First-principles data

compound & space group & method & result & lab value \\
\hline
monoclinic Sr$_4$LaO(BO$_3$)$_3$ & Cm & DFT-r2SCAN & calculated density 4.31 g/cm3; signed distance to the hull of all other phases (positive above) 9 meV/atom; cohesive energy E$_c$ 6.39 eV/atom & - \\
B-tantalum(V) oxide & - & r²SCAN+rVV10 & calculated density 8.87 g/cm3; signed distance to the hull of all other phases (positive above) -132 meV/atom; cohesive energy E$_c$ 7.55 eV/atom & Ta2O5 (phase not stated): density 8.2 g/cm³ (given as specific gravity); Ta2O5 (rhombic): cohesive energy 7.1745 eV per atom (0 K) \\
Zn2MoO4(SO3) & P21 & DFT-r2SCAN & calculated density 4.25 g/cm3; signed distance to the hull of all other phases (positive above) 65 meV/atom; cohesive energy E$_c$ 4.56 eV/atom & - \\
Ti3TaN2 & Cmcm & DFT-r2SCAN & calculated density 7.76 g/cm3; signed distance to the hull of all other phases (positive above) 64 meV/atom; cohesive energy E$_c$ 6.60 eV/atom; density of states at the Fermi energy 0.40 per eV per atom & - \\
orthorhombic ZrPt$_2$Cu & Pmmn & DFT-r2SCAN & calculated density 14.40 g/cm3; signed distance to the hull of all other phases (positive above) -24 meV/atom; cohesive energy E$_c$ 6.13 eV/atom; density of states at the Fermi energy 0.35 per eV per atom & - \\
orthorhombic FeIr$_2$ & Immm & DFT-r2SCAN & calculated density 17.98 g/cm3; signed distance to the hull of all other phases (positive above) 94 meV/atom; cohesive energy E$_c$ 6.33 eV/atom; density of states at the Fermi energy 0.95 per eV per atom & - \\
orthorhombic ordered CdSe$_{0.75}$S$_{0.25}$ & Pmm2 & r²SCAN+rVV10 & calculated density 5.42 g/cm3; signed distance to the hull of all other phases (positive above) 4 meV/atom; cohesive energy E$_c$ 2.80 eV/atom & - \\
rhombohedral Li$_2$Ta$_4$O$_{11}$ & R$\bar{3}$c & r²SCAN+rVV10 & calculated density 7.48 g/cm3; signed distance to the hull of all other phases (positive above) 38 meV/atom; cohesive energy E$_c$ 7.01 eV/atom & - \\